Relaxed structures from a DFT study of one NH3 molecule in amorphous TiSi2O6

They can include metastable forms, forms that only their symmetry keeps from distorting, and reference structures, such as a clean host or a free molecule. Many lattices were held, and may come from another functional. Learned potentials proposed many of the starting structures, and made any amorphous part.

A cell of the film with one added NH3 (3 H, 1 N, 72 O, 24 Si and 12 Ti atoms), relaxed in r2SCAN+rVV10:
112
Lattice="11.795 0.0352 -0.0403 0.0325 11.7829 0.3446 -0.0397 0.3433 11.582" pbc="T T T"
O 5.895 0.805 0.159
O 3.518 1.822 0.384
Si 5.561 5.562 0.387
Si 4.343 0.456 0.486
O 10.926 1.502 0.515
Si 0.11 0.197 0.845
Si 7.336 0.378 0.784
O 4.596 4.455 1.038
Si 9.612 2.32 1.088
O 1.673 4.108 1.065
O 0.511 7.956 1.074
O 3.036 7.227 1.158
O 9.563 3.967 1.354
O 8.192 1.572 1.489
Ti 3.289 3.265 1.451
O 6.01 6.6 1.562
O 1.341 0.554 1.859
O 11.011 10.903 1.918
O 10.891 6.112 2.134
O 6.991 11.12 2.327
O 4.399 11.653 2.386
Si 9.674 5.132 2.494
Si 11.771 7.422 2.467
O 8.306 5.948 2.597
O 2.708 9.564 2.72
N 10.229 1.948 2.902
Ti 2.876 7.816 2.889
Si 6.785 6.339 2.962
H 10.121 0.942 3.057
H 11.206 2.199 3.078
O 3.413 2.643 3.081
O 10.869 8.566 3.165
Si 5.704 11.288 3.325
O 1.29 7.084 3.408
Si 11.083 10.156 3.367
Ti 2.203 11.211 3.413
H 9.663 2.41 3.618
O 6.037 5.17 3.786
O 9.98 4.425 3.924
O 6.817 7.669 3.899
O 5.895 0.723 4.029
O 4.228 7.556 4.061
O 5.461 9.924 4.112
O 0.664 10.536 4.148
O 9.861 10.682 4.27
O 3.047 0.239 4.368
O 7.178 2.988 4.546
Si 5.52 8.381 4.574
O 8.395 0.717 4.908
Ti 3.385 2.017 4.876
Si 6.971 1.451 5.022
Si 6.053 4.101 4.994
O 1.7 2.591 5.207
O 4.665 3.344 5.273
Si 10.356 4.885 5.426
O 11.229 6.277 5.451
Si 9.305 11.218 5.678
O 11.09 3.672 6.178
O 5.569 8.323 6.185
O 9.092 5.468 6.274
O 6.501 4.807 6.395
O 8.395 10.073 6.358
O 6.463 1.443 6.537
O 3.696 1.299 6.727
O 10.487 11.711 6.65
Ti 0.879 2.912 6.752
Ti 10.355 7.078 6.853
O 4.37 10.464 7.152
O 8.465 7.619 7.345
O 11.011 8.72 7.275
Ti 7.556 5.753 7.506
Si 5.223 9.157 7.539
O 0.433 1.383 7.615
O 1.992 3.948 7.715
Si 8.16 9.208 7.715
Si 11.026 0.369 7.76
Si 3.822 11.75 7.98
Ti 5.572 1.957 8.056
O 6.663 9.493 8.215
O 10.903 6.179 8.289
O 3.686 5.819 8.49
O 6.266 6.521 8.523
O 9.832 1.046 8.625
O 4.471 3.316 8.623
O 4.38 8.3 8.619
O 4.96 0.41 8.712
Si 3.199 4.296 8.736
Si 10.817 9.369 8.778
O 8.235 4.737 8.859
O 9.203 9.665 8.869
O 11.578 10.799 8.866
O 2.516 11.365 8.851
O 7.096 2.107 9.098
Si 4.792 6.811 9.114
Ti 8.584 1.533 9.822
O 11.295 8.334 9.903
Ti 11.101 6.475 10.052
O 2.562 4.251 10.239
O 11.682 4.725 10.518
Ti 8.44 4.812 10.642
Ti 2.146 10.95 10.571
O 4.831 6.692 10.731
O 9.465 6.296 10.786
O 2.108 9.151 10.755
O 1.357 6.57 10.905
O 9.027 2.99 10.972
Si 1.378 4.893 11.122
O 6.865 5.151 11.405
O 0.733 11.774 11.388
O 8.24 12.055 11.437
O 3.605 11.465 11.504
Si 1.771 7.936 11.742

A cell of the film with one added NH3 (3 H, 1 N, 72 O, 24 Si and 12 Ti atoms), relaxed in r2SCAN+rVV10:
112
Lattice="11.795 0.0352 -0.0403 0.0325 11.7829 0.3446 -0.0397 0.3433 11.582" pbc="T T T"
O 6.006 0.929 0.156
Si 4.46 0.576 0.515
O 3.636 1.945 0.527
O 10.953 1.852 0.527
Si 5.464 5.415 0.471
Si 9.541 2.622 0.69
Si 7.473 0.546 0.754
Si 0.11 0.527 0.859
O 0.485 7.551 0.89
O 1.587 4.18 1.022
O 4.346 4.567 1.238
O 3.105 7.419 1.257
O 8.349 1.769 1.418
O 9.732 4.033 1.418
O 6.17 6.405 1.548
Ti 3.12 3.3 1.595
O 1.371 0.83 1.854
O 10.947 11.296 1.925
O 7.188 11.256 2.28
O 10.649 6.314 2.423
Si 11.746 7.491 2.369
O 4.567 11.688 2.373
O 2.596 9.767 2.616
Si 9.714 5.025 2.677
O 11.008 8.861 2.804
Ti 2.811 8.028 2.924
O 8.234 5.582 2.963
Si 6.718 6.112 3.031
O 3.305 2.735 3.264
Si 11.095 10.407 3.267
Si 5.89 11.337 3.281
O 1.226 7.256 3.39
Ti 2.189 11.395 3.369
O 5.757 5.048 3.776
O 6.74 7.502 3.883
O 6.068 0.754 3.995
O 10.263 4.234 3.975
H 9.702 7.435 3.98
O 5.713 9.929 4.025
O 4.151 7.763 4.099
O 0.645 10.773 4.109
O 3.155 0.223 4.347
O 9.866 10.638 4.289
Si 5.555 8.408 4.532
O 7.146 3.064 4.72
H 9.438 8.88 4.67
N 9.369 7.874 4.835
H 8.372 7.666 4.874
O 8.545 0.842 4.951
Ti 3.338 1.968 4.97
Si 7.071 1.48 5.061
Si 5.924 4.095 5.076
O 1.623 2.388 5.342
O 4.636 3.251 5.522
Si 10.463 4.733 5.496
O 11.416 6.072 5.609
Si 9.389 11.297 5.688
O 9.085 5.434 6.054
O 5.686 8.328 6.133
O 6.356 5.073 6.317
O 11.02 3.551 6.417
O 8.44 10.165 6.369
O 6.505 1.285 6.542
Ti 10.34 7.15 6.611
O 10.629 11.674 6.643
O 3.723 1.095 6.773
Ti 0.854 2.824 6.88
O 4.183 10.19 7.239
Ti 7.686 5.698 7.322
O 8.359 7.628 7.296
O 11.066 8.685 7.266
Si 5.261 9.033 7.53
O 2.041 3.927 7.662
Si 8.144 9.225 7.671
Si 11.034 0.32 7.805
O 0.456 1.334 7.826
Ti 5.466 1.739 7.989
Si 3.779 11.545 8.036
O 10.499 6.202 8.218
O 6.655 9.55 8.175
O 8.277 4.401 8.395
O 9.75 1.014 8.516
O 3.96 5.527 8.573
O 4.653 7.97 8.562
O 4.338 2.98 8.723
Si 3.205 4.115 8.775
Si 10.795 9.309 8.767
O 9.186 9.604 8.846
O 11.525 10.746 8.943
O 2.468 11.315 8.944
O 6.576 6.115 8.964
O 5.033 11.935 9.03
O 6.967 2.081 9.066
Si 5.003 6.551 9.233
Ti 8.537 1.663 9.666
Ti 10.674 6.46 9.939
O 11.194 8.229 9.896
Ti 7.83 4.91 10.129
O 2.423 4.1 10.198
O 11.688 5.077 10.551
O 8.969 6.178 10.595
O 8.932 3.251 10.733
Ti 2.129 11.082 10.699
O 1.931 6.583 10.789
O 4.84 6.651 10.836
O 2.047 9.292 10.914
O 8.327 0.477 11.035
Si 1.443 5.042 11.071
O 6.537 4.757 11.397
O 0.722 12.027 11.422
O 3.639 11.645 11.523
Si 1.895 7.902 11.711

A cell of the film with one added NH3 (3 H, 1 N, 72 O, 24 Si and 12 Ti atoms), relaxed in r2SCAN+rVV10:
112
Lattice="11.795 0.0352 -0.0403 0.0325 11.7829 0.3446 -0.0397 0.3433 11.582" pbc="T T T"
O 6.119 0.714 0.292
Si 5.566 5.506 0.296
O 3.752 1.871 0.424
Si 4.517 0.475 0.584
O 10.981 1.633 0.828
Si 9.599 2.453 0.848
Si 0.195 0.321 0.919
O 1.671 4.105 1.023
O 4.527 4.539 1.044
Si 7.544 0.49 1.094
O 2.918 7.277 1.098
O 0.361 7.949 1.087
O 9.77 3.958 1.378
O 6.194 6.524 1.409
Ti 3.288 3.285 1.472
O 8.331 1.806 1.669
O 1.458 0.633 1.901
O 11.186 10.896 1.859
O 10.784 6.172 2.302
Si 11.673 7.487 2.526
O 4.543 11.706 2.485
Si 9.715 5.009 2.598
O 2.726 9.644 2.652
O 7.17 11.303 2.666
O 8.268 5.677 2.768
Ti 2.805 7.883 2.816
Si 6.76 6.219 2.9
O 3.391 2.685 3.113
O 10.81 8.671 3.22
O 1.232 7.202 3.424
Si 11.114 10.262 3.353
Ti 2.218 11.237 3.452
Si 5.769 11.333 3.511
O 5.801 5.112 3.589
O 10.112 4.2 3.943
O 4.198 7.549 3.903
O 6.776 7.551 3.85
O 5.52 9.881 4.117
O 0.695 10.554 4.185
O 9.915 10.942 4.17
O 5.86 0.692 4.309
O 3.088 0.242 4.401
O 7.043 3.059 4.538
Si 5.486 8.313 4.488
Ti 3.316 2.029 4.915
Si 5.88 4.156 4.887
O 8.416 0.879 5.014
Si 6.976 1.561 5.136
O 1.618 2.529 5.271
O 4.545 3.396 5.329
Si 10.392 4.727 5.433
O 11.306 6.11 5.435
Si 9.359 11.366 5.605
O 6.349 5.08 6.147
O 9.091 5.419 6.142
O 5.398 8.241 6.101
O 8.468 10.124 6.157
O 11.055 3.588 6.346
O 6.535 1.647 6.678
Ti 10.386 6.996 6.728
O 10.51 11.728 6.67
O 3.624 1.326 6.758
Ti 0.86 2.844 6.851
O 8.467 7.617 7.053
O 4.333 10.497 7.141
O 11.065 8.622 7.218
Ti 7.501 5.81 7.274
Si 5.168 9.152 7.421
Si 8.19 9.188 7.44
O 1.991 3.959 7.722
Si 10.991 0.309 7.82
O 0.386 1.349 7.783
O 6.682 9.495 7.915
Si 3.809 11.784 7.998
Ti 5.609 2.045 8.186
O 10.832 6.091 8.203
O 3.73 5.872 8.403
O 8.055 4.568 8.481
O 6.334 6.583 8.469
O 4.483 3.393 8.639
O 4.434 8.349 8.613
O 4.968 0.441 8.707
O 9.735 0.9 8.689
Si 3.202 4.371 8.706
Si 10.789 9.266 8.706
O 9.164 9.572 8.683
O 11.521 10.704 8.876
O 2.551 11.387 8.943
H 6.936 11.019 9.008
Si 4.848 6.839 9.058
O 7.039 2.188 9.333
Ti 8.433 1.195 9.877
O 11.125 8.215 9.87
N 7.317 11.229 9.929
Ti 10.968 6.337 9.97
O 2.602 4.366 10.219
H 7.872 10.424 10.217
Ti 8.194 4.584 10.258
O 11.705 4.678 10.459
O 9.281 5.994 10.538
H 6.505 11.322 10.541
O 4.859 6.704 10.671
Ti 2.208 11.063 10.683
O 1.939 9.275 10.822
O 9.041 2.948 10.858
O 1.253 6.609 10.884
Si 1.379 4.938 11.098
O 6.721 4.939 11.215
O 0.819 12.03 11.401
O 3.744 11.505 11.585
Si 1.613 7.985 11.726
O 8.586 12.132 11.882

A cell of the film with one added NH3 (3 H, 1 N, 72 O, 24 Si and 12 Ti atoms), relaxed in r2SCAN+rVV10:
112
Lattice="11.795 0.0352 -0.0403 0.0325 11.7829 0.3446 -0.0397 0.3433 11.582" pbc="T T T"
O 5.942 0.856 0.159
Si 1.779 7.635 0.3
Si 5.58 5.576 0.355
Si 4.393 0.502 0.533
O 3.569 1.874 0.505
Si 7.39 0.38 0.727
O 10.931 1.558 0.732
Si 9.554 2.366 0.796
Si 0.121 0.229 0.907
O 4.606 4.498 1.032
O 1.715 4.165 1.099
O 0.365 7.892 1.074
O 8.292 1.562 1.428
O 9.668 3.825 1.445
O 2.939 7.329 1.37
Ti 3.313 3.332 1.531
O 6.135 6.562 1.523
O 1.37 0.563 1.892
O 11.055 10.862 1.885
O 10.684 6.127 2.179
O 7.088 11.081 2.231
O 4.504 11.635 2.395
Si 11.661 7.372 2.481
Si 9.669 4.961 2.602
O 8.204 5.568 2.763
O 2.656 9.624 2.797
Si 6.74 6.192 2.982
O 3.446 2.736 3.186
Ti 2.75 7.877 3.163
O 10.864 8.576 3.226
Si 5.831 11.233 3.274
O 1.168 6.928 3.372
Si 11.034 10.182 3.364
Ti 2.143 11.232 3.489
O 5.792 5.101 3.716
O 4.344 7.494 3.931
O 6.895 7.506 3.942
O 6.077 0.646 3.977
O 10.142 4.282 3.991
O 5.616 9.849 4.039
O 0.583 10.588 4.207
O 9.779 10.702 4.214
O 3.063 0.264 4.41
O 7.094 3.03 4.544
Si 5.6 8.31 4.514
Ti 3.326 2.036 4.923
O 8.533 0.89 4.972
Si 7.04 1.476 4.997
Si 5.941 4.105 4.977
O 1.656 2.602 5.286
N 2.196 8.384 5.368
H 1.222 8.681 5.437
O 4.627 3.316 5.453
Si 10.402 4.831 5.478
O 11.304 6.219 5.524
Si 9.364 11.316 5.634
H 2.277 7.511 5.894
H 2.743 9.087 5.873
O 5.536 8.303 6.135
O 9.097 5.505 6.202
O 6.435 4.975 6.271
O 11.063 3.682 6.381
O 8.412 10.217 6.353
O 6.444 1.392 6.483
O 10.628 11.678 6.572
O 3.666 1.279 6.797
Ti 10.361 7.072 6.836
Ti 0.869 2.917 6.851
O 4.309 10.433 7.106
O 8.459 7.69 7.216
O 11.048 8.711 7.263
Ti 7.521 5.858 7.366
Si 5.222 9.156 7.486
Si 8.167 9.272 7.642
Si 11.043 0.351 7.717
O 0.452 1.377 7.709
O 1.99 3.988 7.772
Ti 5.471 1.924 7.94
Si 3.796 11.695 8.006
O 6.66 9.527 8.134
O 10.866 6.196 8.308
O 9.757 1.018 8.463
O 3.743 5.826 8.477
O 6.309 6.585 8.524
O 4.462 3.301 8.63
O 4.386 8.314 8.586
O 4.976 0.359 8.682
O 8.199 4.745 8.655
Si 3.225 4.317 8.763
Si 10.812 9.362 8.763
O 9.196 9.644 8.835
O 11.553 10.799 8.875
O 2.51 11.29 8.886
O 7.036 2.125 8.998
Si 4.824 6.841 9.112
Ti 8.517 1.521 9.65
O 11.286 8.335 9.896
Ti 11.105 6.486 10.066
O 2.623 4.311 10.277
Ti 8.349 4.839 10.415
O 11.751 4.777 10.542
Ti 2.134 11.011 10.644
O 9.425 6.235 10.716
O 4.84 6.752 10.732
O 9.061 3.032 10.792
O 1.426 6.636 10.947
O 2.058 9.239 10.93
Si 1.445 4.97 11.158
O 6.815 5.112 11.277
O 8.261 12.101 11.338
O 0.717 11.912 11.396
O 3.614 11.566 11.515

A cell of the film with one added NH3 (3 H, 1 N, 72 O, 24 Si and 12 Ti atoms), relaxed in r2SCAN+rVV10:
112
Lattice="11.795 0.0352 -0.0403 0.0325 11.7829 0.3446 -0.0397 0.3433 11.582" pbc="T T T"
O 5.9 0.958 0.156
Si 5.547 5.652 0.355
Si 4.358 0.568 0.549
O 3.495 1.918 0.52
Si 7.358 0.476 0.7
O 10.949 1.701 0.795
Si 9.542 2.462 0.788
Si 0.059 0.299 0.979
O 4.577 4.559 1.011
O 0.346 7.926 1.034
O 1.666 4.266 1.066
O 2.917 7.325 1.18
O 8.278 1.647 1.399
O 9.574 3.949 1.41
Ti 3.262 3.41 1.504
O 6.056 6.658 1.533
O 10.831 10.99 1.832
O 1.276 0.479 2.03
O 10.785 6.128 2.24
O 7.082 11.167 2.206
O 4.511 11.702 2.391
Si 11.613 7.492 2.463
Si 9.634 5.063 2.593
O 2.566 9.704 2.633
O 8.217 5.799 2.734
Ti 2.766 7.97 2.88
Si 6.708 6.31 2.979
O 10.637 8.636 3.054
O 3.383 2.892 3.173
Si 10.772 10.24 3.275
Si 5.834 11.336 3.262
O 1.151 7.3 3.429
O 5.792 5.187 3.701
Ti 1.981 11.112 3.688
O 6.085 0.765 3.944
O 10.008 4.326 3.983
O 6.755 7.61 3.961
O 4.146 7.74 4.04
O 5.598 9.977 4.066
O 0.285 10.604 4.158
O 9.529 10.697 4.187
O 2.969 0.417 4.364
O 7.095 3.136 4.561
Si 5.501 8.452 4.563
Ti 3.261 2.141 4.894
O 8.514 0.986 5.001
Si 7.022 1.578 4.996
Si 5.919 4.194 4.971
O 1.594 2.732 5.263
O 4.61 3.389 5.423
O 11.2 6.292 5.448
H 1.78 8.745 5.397
Si 10.305 4.897 5.456
N 2.179 9.68 5.511
Si 9.272 11.364 5.627
H 3.075 9.612 5.986
O 9.02 5.584 6.202
O 5.484 8.458 6.184
H 1.544 10.149 6.161
O 6.379 5.065 6.276
O 10.99 3.768 6.365
O 8.312 10.32 6.413
O 6.402 1.475 6.473
O 10.585 11.681 6.522
O 3.618 1.406 6.796
Ti 0.804 3.011 6.824
Ti 10.305 7.154 6.79
O 8.41 7.774 7.225
O 11.003 8.782 7.238
O 4.345 10.596 7.211
Ti 7.46 5.951 7.378
O 0.391 1.436 7.625
Si 5.2 9.276 7.565
Si 10.99 0.405 7.659
Si 8.126 9.347 7.688
O 1.928 4.07 7.76
Ti 5.449 2.087 7.913
Si 3.771 11.865 8.063
O 6.637 9.583 8.239
O 10.823 6.261 8.25
O 9.704 1.069 8.407
O 3.627 5.961 8.495
O 6.217 6.672 8.497
O 4.449 3.479 8.575
O 4.327 8.432 8.632
O 4.93 0.573 8.737
Si 3.165 4.427 8.735
O 8.15 4.867 8.687
Si 10.795 9.428 8.744
O 11.529 10.871 8.838
O 9.183 9.704 8.858
O 2.473 11.45 8.923
O 7.027 2.273 8.965
Si 4.747 6.94 9.116
Ti 8.491 1.622 9.611
O 11.284 8.392 9.862
Ti 11.077 6.538 10.002
O 2.576 4.351 10.257
Ti 8.342 4.928 10.443
O 11.692 4.815 10.497
O 9.416 6.334 10.711
O 4.807 6.821 10.73
Ti 2.089 11.121 10.673
O 9.069 3.109 10.773
O 1.353 6.681 10.842
O 8.175 0.423 10.948
O 1.99 9.323 10.856
Si 1.384 5.011 11.113
O 6.812 5.216 11.308
O 3.592 11.618 11.527
O 0.684 12 11.465
Si 1.66 8.033 11.745

A cell of the film with one added NH3 (3 H, 1 N, 72 O, 24 Si and 12 Ti atoms), relaxed in r2SCAN+rVV10:
112
Lattice="11.795 0.0352 -0.0403 0.0325 11.7829 0.3446 -0.0397 0.3433 11.582" pbc="T T T"
O 5.94 0.721 0.136
Si 1.769 7.654 0.229
Si 5.653 5.534 0.411
O 3.633 1.859 0.536
Si 4.385 0.443 0.576
Si 7.383 0.334 0.772
Si 9.548 2.317 0.849
Si 0.083 0.107 0.902
O 10.909 1.474 0.885
O 4.674 4.492 1.137
O 0.4 7.855 1.088
O 1.754 4.183 1.182
O 3.004 7.438 1.249
O 8.24 1.57 1.447
O 9.65 3.79 1.479
O 6.233 6.551 1.542
Ti 3.36 3.314 1.557
O 1.427 0.371 1.763
O 11.027 10.756 1.929
O 10.938 5.935 2.234
O 7.116 11.095 2.339
O 4.545 11.624 2.435
Si 11.709 7.328 2.502
Si 9.755 4.926 2.635
O 8.374 5.72 2.8
Si 6.855 6.231 3.005
Ti 2.825 7.983 3.002
O 2.649 9.724 2.993
O 10.664 8.405 3.116
O 3.408 2.7 3.206
Si 10.931 9.984 3.369
Si 5.831 11.25 3.353
H 11.127 1.059 3.451
O 1.245 7.168 3.455
O 5.955 5.092 3.721
Ti 1.837 11.296 3.69
H 0.545 2.056 3.877
N 0.219 1.097 3.993
O 10.133 4.179 4.024
O 6.863 7.545 3.964
O 6.023 0.688 4.06
O 4.254 7.595 4.051
O 5.64 9.881 4.15
O 9.695 10.566 4.219
O 0.465 10.209 4.282
O 2.934 0.296 4.488
O 7.216 3.012 4.597
Si 5.581 8.334 4.59
O 8.52 0.781 4.955
H -0.01 0.963 4.978
Si 7.068 1.462 5.049
Ti 3.406 2.034 4.965
Si 6.055 4.097 4.987
O 1.828 2.784 5.44
O 4.734 3.29 5.394
Si 10.408 4.759 5.5
O 11.299 6.15 5.492
Si 9.308 11.188 5.643
O 9.117 5.433 6.243
O 5.594 8.267 6.209
O 6.467 4.961 6.306
O 11.102 3.627 6.403
O 8.359 10.123 6.397
O 6.542 1.414 6.563
O 10.58 11.567 6.574
O 3.792 1.261 6.822
Ti 10.399 7.008 6.833
Ti 0.914 2.922 6.952
O 4.355 10.397 7.183
O 8.495 7.618 7.281
O 11.05 8.642 7.277
Ti 7.555 5.81 7.424
O 0.467 1.276 7.579
Si 5.237 9.103 7.557
Si 11.055 0.262 7.699
Si 8.169 9.193 7.708
Ti 5.545 1.878 8.029
O 1.974 3.908 8.012
Si 3.854 11.678 8.042
O 6.676 9.445 8.237
O 10.928 6.113 8.296
O 9.813 0.949 8.492
O 3.789 5.755 8.551
O 6.347 6.527 8.584
O 5.025 0.315 8.744
O 4.51 3.24 8.71
O 8.228 4.669 8.696
O 4.405 8.252 8.652
Si 10.838 9.291 8.774
Si 3.283 4.26 8.894
O 9.227 9.602 8.865
O 11.599 10.722 8.855
O 2.53 11.358 8.904
O 7.105 2.057 9.101
Si 4.861 6.786 9.171
Ti 8.589 1.433 9.715
O 11.298 8.256 9.906
Ti 11.158 6.401 10.05
O 2.743 4.296 10.433
Ti 8.396 4.763 10.452
O 0.037 4.676 10.611
Ti 2.077 11.035 10.629
O 9.49 6.148 10.73
O 9.141 2.964 10.825
O 4.897 6.694 10.79
O 1.98 9.251 10.841
O 1.455 6.608 10.947
Si 1.501 4.95 11.228
O 6.872 5.044 11.336
O 0.573 11.861 11.333
O 8.32 12.043 11.426
O 3.529 11.546 11.57

A cell of the film with one added NH3 (3 H, 1 N, 72 O, 24 Si and 12 Ti atoms), relaxed in r2SCAN+rVV10:
112
Lattice="11.7657 0.1765 -0.2044 0.1759 11.9293 0.0032 -0.2019 0.0015 11.8138" pbc="T T T"
O 11.594 0.532 0.426
O 10.033 10.535 0.435
O 7.026 2.389 0.474
O 8.9 7.339 0.46
Si 7.524 8.291 0.475
O 3.629 2.551 0.761
O 9.721 2.661 0.878
O 6.289 7.373 0.941
Si 4.667 7.338 1.053
Ti 11.536 2.146 1.266
O 4.131 8.833 1.284
Si 8.313 2.167 1.435
O 7.527 9.62 1.369
Ti 2.895 10.135 1.372
O 8.253 0.553 1.741
Ti 8.86 10.785 1.759
O 1.401 9.308 2.021
Si 2.854 2.9 2.134
O 1.466 2.121 2.247
O 2.516 4.501 2.181
H 6.766 5.696 2.254
H 8.353 6.098 2.253
O 4.301 6.417 2.324
O 3.62 11.382 2.439
N 7.616 5.67 2.822
O 8.005 2.892 2.872
H 7.846 4.67 2.937
Si 2.964 5.79 3.025
O 11.129 8.207 2.952
O 10.912 1.699 3.053
O 1.786 6.898 3.071
Si 0.986 8.294 3.212
O 3.951 2.555 3.281
O 9.293 10.177 3.476
O 6.331 10.69 3.607
Ti 4.564 11.09 3.949
O 8.587 7.947 3.954
Si 9.999 8.737 3.974
O 6.268 1.744 4.402
Si 7.792 2.237 4.352
Si 10.525 1.216 4.521
O 3.35 5.332 4.517
Ti 7.411 9.614 4.521
O 8.879 1.071 4.616
Si 4.686 2.049 4.623
O 1.26 9.021 4.645
O 3.943 9.584 4.626
Ti 7.256 6.623 4.699
O 11.327 11.662 4.851
O 4.102 0.596 5.043
O 5.929 5.416 5.037
O 6.384 8.192 5.005
O 8.06 3.401 5.441
O 10.569 8.972 5.459
Si 4.501 4.851 5.55
O 4.533 3.237 5.709
O 10.983 2.162 5.78
O 8.473 6.162 5.936
Ti 0.222 10.063 5.862
Ti 2.995 9.197 6.149
O 7.629 10.488 6.072
O 1.843 10.526 6.529
O 2.437 7.511 6.597
Ti 8.529 4.55 6.725
O 4.115 5.468 6.983
O 10.275 4.326 7.267
O 1.499 5.227 7.492
Si 2.783 6.223 7.507
O 4.17 9.472 7.48
Ti 10.86 2.304 7.601
O 10.968 6.964 7.676
O 11.605 9.941 7.732
Si 7.821 10.306 7.672
O 8.778 9.001 7.84
O 11.362 0.608 8.039
O 7.248 4.71 7.979
Ti 11.663 5.327 8.1
O 9.171 2.16 8.297
Ti 10.436 8.528 8.276
O 8.498 11.625 8.302
O 6.471 10.027 8.454
Si 4.947 9.785 8.851
Si 0.324 11.015 8.911
O 0.258 3.048 8.98
O 3.112 6.658 9.03
O 1.904 11.086 9.097
Si 8.46 1.019 9.216
Si 7.081 5.356 9.447
O 5.697 6.16 9.576
O 4.44 11.113 9.623
O 7.047 1.604 9.738
O 8.388 6.292 9.724
O 4.734 8.561 9.885
Si 4.37 6.989 9.968
O 0.151 5.215 10.106
O 10.176 8.186 10.05
O 11.396 10.833 10.126
Si 2.998 11.566 10.177
O 2.802 1.223 10.363
O 9.328 0.637 10.531
O 4.879 2.855 10.47
Si 0.71 3.704 10.459
O 2.345 3.753 10.47
O 7.14 4.171 10.525
Si 8.804 7.57 10.619
O 7.505 8.613 10.687
Si 6.459 2.728 10.753
Si 3.368 2.606 10.975
Si 10.587 11.623 11.284
O 3.921 6.68 11.498
O 2.587 10.834 11.555
O 0.121 3.019 11.764

A cell of the film with one added NH3 (3 H, 1 N, 72 O, 24 Si and 12 Ti atoms), relaxed in r2SCAN+rVV10:
112
Lattice="11.7657 0.1765 -0.2044 0.1759 11.9293 0.0032 -0.2019 0.0015 11.8138" pbc="T T T"
N 10.54 6.315 0.054
O 10.043 10.618 0.345
O 11.722 0.509 0.443
H 10.126 5.449 0.411
Si 7.406 8.574 0.367
O 7.103 2.119 0.519
O 3.509 2.365 0.739
O 8.873 7.964 0.815
O 7.274 10.13 0.841
O 9.767 2.669 0.924
H 10.942 6.811 0.853
Si 4.682 7.436 1.033
O 6.268 7.701 1.09
O 3.941 8.861 1.169
Ti 11.566 2.116 1.288
Ti 2.766 10.182 1.37
Si 8.384 2.113 1.519
Ti 8.792 10.71 1.609
O 8.46 0.499 1.92
O 2.599 4.537 2.024
O 1.285 9.353 2.045
Si 2.847 2.923 2.098
O 1.42 2.249 2.35
O 4.279 6.526 2.288
O 3.543 11.416 2.445
O 11.065 8.068 2.782
O 8.033 2.939 2.875
Si 2.96 5.83 2.909
O 1.721 6.875 2.924
O 10.925 1.547 3.028
O 3.975 2.628 3.225
Si 0.892 8.243 3.151
O 8.903 9.666 3.288
O 8.783 7.044 3.75
O 6.246 10.86 3.711
Si 9.806 8.3 3.774
Ti 4.441 11.187 3.979
O 6.272 1.819 4.408
Si 7.787 2.355 4.366
O 3.318 5.396 4.416
Si 10.482 1.12 4.494
Si 4.699 2.16 4.587
O 1.093 8.871 4.636
O 8.841 1.154 4.658
O 3.822 9.672 4.663
Ti 7.491 10.054 4.654
O 5.945 5.614 4.816
O 11.042 11.47 4.797
Ti 7.404 6.721 4.937
O 4.05 0.735 5.033
O 6.872 8.445 5.131
O 10.307 8.774 5.244
Si 4.547 5.01 5.398
O 8.026 3.51 5.48
O 4.601 3.402 5.619
Ti 11.735 10.041 5.585
O 11.085 2.031 5.715
Ti 2.88 9.307 6.199
O 7.702 10.882 6.222
O 8.322 6.181 6.36
O 1.567 10.509 6.444
O 2.42 7.621 6.712
O 4.193 5.655 6.832
Ti 8.584 4.469 6.896
O 10.402 4.28 7.164
O 1.572 5.258 7.431
Ti 10.964 2.238 7.524
Si 2.848 6.271 7.488
O 4.11 9.695 7.454
O 11.443 9.847 7.699
O 10.927 6.898 7.78
O 8.685 9.01 7.776
Si 7.849 10.402 7.774
O 11.43 0.552 7.985
O 9.248 2.123 8.168
O 7.507 4.488 8.32
Ti -0.023 5.12 8.251
Ti 10.284 8.459 8.363
O 6.441 10.189 8.469
O 8.648 11.557 8.557
Si 4.928 9.852 8.834
Si 0.301 10.91 8.828
O 0.329 3.012 8.929
O 3.22 6.556 9.033
O 1.892 10.885 9.026
Si 8.595 1.081 9.248
O 5.827 6.138 9.493
O 7.186 1.683 9.732
Si 7.17 5.273 9.7
O 4.788 8.533 9.743
O 4.382 11.075 9.738
Si 4.507 6.955 9.915
O 0.263 5.161 10.077
O 10.105 8.245 10.115
O 11.411 10.846 10.085
O 8.488 6.079 10.169
Si 2.885 11.488 10.153
O 2.632 1.155 10.26
Si 0.789 3.629 10.419
O 2.424 3.679 10.442
O 9.541 0.851 10.541
O 4.884 2.515 10.53
O 7.522 8.313 10.625
O 6.903 4.146 10.817
Si 6.458 2.599 10.857
Si 3.336 2.441 10.953
Si 8.994 7.414 11.024
H 11.079 6.037 11.205
Si 10.683 11.687 11.257
O 4.114 6.691 11.464
O 2.401 10.856 11.552
O 0.162 2.994 11.735
